Simulation summary

1. surface obtained by adding 4.7 F atoms per nm² to bare W(110), recoil ejection of WF from the surface, WF with its shared ligands kicked outward normal to the surface, its W bonded to 10 surface W and 1 surface F atoms, its F atoms making 1 bonds to surface W, W 1.52 Å under the uppermost atom, 0.85 nm², 0 K, one run at 11.75 eV recoil: r²SCAN molecular dynamics normal translational energy of WF at t = 16.11 fs 10.47 eV, normal translational energy of WF at t = 33.52 fs 8.29 eV, normal translational energy of WF at t = 51.32 fs 6.57 eV, normal translational energy of WF at t = 74.58 fs 4.64 eV, normal translational energy of WF at t = 98.11 fs 3.21 eV, normal translational energy of WF at t = 132.54 fs 1.89 eV